A substitutional oxygen impurity at the nitrogen site (6-fold site) in rhombohedral WTa3Ca3N8 (R-3m) (substituted fraction x = 1/16) was studied in DFT-PBEsol, where its density of states within about 0.4 eV of the Fermi level equals 0.382 states/eV per atom. YRh2NiSi2 (Imma) was studied in DFT-HSE06, where its density of states within about 0.4 eV of the Fermi level equals 0.269 states/eV per atom. a cubic ZrRb2Br6(111) slab (Fm-3m) (film thickness 18.4 Å) was studied in DFT-r2SCAN, where its ionization energy equals 6.62 eV. A substitutional arsenic impurity at the antimony site in hexagonal IrZr6Sb2 (P-62m) (x_As = 8.33%) was studied in DFT-r2SCAN, where its lattice constant a equals 7.848 Å, its lattice constant c equals 3.665 Å, its mean distance from the doped site to its 9 nearest neighbours equals 2.929 Å and its change in volume per atom equals -0.712 %. A substitutional iron impurity at the cobalt site (next to 4 Ge and 4 Si) in monoclinic ordered CoNiGe1.5Si2.5 (Cm) (x_Fe = 25%) was studied in optB88-vdW, where its density of states within about 0.4 eV of the Fermi level equals 0.302 states/eV per atom. Within HSE12, the (010) surface of BaHOCl (Pnma) (11.9 Å film) is found to have an electron affinity of 0.80 eV. Within DFT-HSE06, a tetragonal NiCo2W(100) slab (I4/mmm) (film thickness 3.6 Å) (remark: doubtful: it includes the strain energy of another functional's geometry) is found to have a surface energy of 3.31 J/m2. Within TM, Mn4IrPt3Sn4 (P-43m) is found to have a net moment of 1.22 μB/atom. Within WC, tetragonal ordered PtSe0.5S0.5 (P4_2) (remark: doubtful: it includes the strain energy of another functional's geometry) is found to have an energy of mixing from PtS and PtSe in the P42/m structure of 43.14 meV/atom. Within DFT-r2SCAN, a substitutional gallium impurity at the zinc site in tetragonal Zn2CuPd9 (P4/mmm) (substituted fraction x = 1/8) is found to have a substitution energy of -0.48 eV. Within DFT-r2SCAN, Ag substituting for Cd (site 3 of 5) in Cd5Zn2Se7 (R3m) (20% Ag) is found to have a lattice constant a of 4.211 Å, a lattice constant c of 72.81 Å, a mean distance from the doped site to its 4 nearest neighbours of 2.581 Å and a change in volume per atom of -1.552 %. a tetragonal In4ScY3(110) slab (P4/mmm) (film thickness 12.9 Å) was studied in DFT-r2SCAN, where its density of states within about 0.2 eV of the Fermi level equals 0.706 states/eV per atom. A neutral molybdenum-site vacancy in trigonal MoV5 (P-3m1) (supercell of 36 atoms, under vanadium-rich conditions) was studied in DFT-HSE06 (remark: doubtful: it includes the strain energy of another functional's geometry), where its defect formation energy equals 3.13 eV. The (100) surface of Ba2CdB2O6 (C2/m) (4.2 Å film) was studied in vdW-DF-cx, where its calculated smallest direct gap equals 1.893 eV. Within DFT-HSE06, Ca2ZnGa4Al3 (C222) is found to have a density of states within about 0.4 eV of the Fermi level of 0.189 states/eV per atom. Within DFT-r2SCAN, a neutral tantalum-site vacancy in tetragonal Ir4TaMg3 (P4/mmm) (32-site supercell) is found to have a density of states within about 0.4 eV of the Fermi level of 0.406 states/eV per atom. Within HISS, a substitutional iridium impurity at the rhodium site in monoclinic Ga3Rh2Sr2 (C2/m) (substituted fraction x = 1/8) (remark: doubtful: the cells may differ in a second way, such as a distortion that only some of them made, so their differences needn't come from the stated change) is found to have a density of states within about 0.4 eV of the Fermi level of 0.298 states/eV per atom. cubic GaCoRuV (F-43m) was studied in DFT-HSE06, where its density of states within about 0.2 eV of the Fermi level equals 0.322 states/eV per atom, its spin polarisation near the Fermi level equals 99.88 % and its largest spin moment on one atom equals 1.584 μB. Within DFT-r2SCAN, monoclinic Sn2HfBaO7 (C2) is found to have a mean electron mass of 0.41 m_e. a tetragonal CuPt5Mg4(110) slab (P4/mmm) (film thickness 8.3 Å) was studied in DFT-r2SCAN (remark: doubtful), where its density of states within about 0.2 eV of the Fermi level equals 0.341 states/eV per atom. A substitutional iron impurity at the nickel site (site 1 of 4) in monoclinic ordered TiNiGe0.75Si0.25 (Pm) (substituted fraction x = 1/8) was studied in DFT-PBEsol, where its density of states within about 0.4 eV of the Fermi level equals 0.642 states/eV per atom, its spin polarisation near the Fermi level equals -3.19 %, its net spin moment of the cell equals 0.772 μB and its largest spin moment on one atom equals 0.659 μB. Within DFT-PBEsol, trigonal TlMgCsCl6 (P312) is found to have an energy of formation of -1.47 eV/atom. Within TPSS, orthorhombic Ta2Tl3RbS2Br10 (Pmm2) is found to have a mean electron mass of 1.06 m_e. The (010) surface of La3NTeSe (P21/m) (6.3 Å film) was studied in optB88-vdW, where its density of states within about 0.2 eV of the Fermi level equals 0.769 states/eV per atom. Within rSCAN, a two-dimensional structure of rhombohedral BiSbSeTe2 (R3m) (1-layer slab) is found to have a calculated smallest direct gap of 1.129 eV. Within mBEEF, a substitutional arsenic impurity at the germanium site in rhombohedral ordered Ge0.125Si0.875 (R-3m) (+0.8% biaxial strain in the (0001) plane (cubic {111}), 25% As substitution) is found to have a density of states within about 0.4 eV of the Fermi level of 0.429 states/eV per atom. Within mTASK, AsSeCl (P63mc) is found to have a calculated band gap of 1.89 eV. Pb substituting for Ga (5-fold site) in PuGa6 (P4/nbm) (1 in 24) was studied in DFT-PBEsol (remark: not the ground state), where its density of states within about 0.4 eV of the Fermi level equals 1.190 states/eV per atom, its spin polarisation near the Fermi level equals 76.11 %, its net spin moment of the cell equals 21.97 μB and its largest spin moment on one atom equals 5.034 μB. A substitutional bismuth impurity at the phosphorus site (site 1 of 4) in beta-ZnP2 (P2_1/c) (substituted fraction x = 1/32) was studied in DFT (LDA) (remark: doubtful: it includes the strain energy of another functional's geometry), where its substitution energy equals 1.86 eV. Within DFT-r2SCAN, a neutral Ge vacancy in Ti4Si3Ge (P2/m) (32-atom cell) is found to have a mean outward shift of the defect site's first shell of neighbours of -0.035 Å and a largest shift of a host atom of 0.132 Å. Within DFT-r2SCAN, a monoclinic HfKO3(010) slab (C2/c) (film thickness 11.4 Å) is found to have an electron affinity of 1.94 eV. The (100) surface of In3SnBi (C2/m) (11.4 Å film) was studied in DFT-PBEsol, where its mean distance to the nearest neighbour equals 3.035 Å, its distance between the film's outermost nuclei equals 10.04 Å and its shortest distance between two atoms equals 2.997 Å.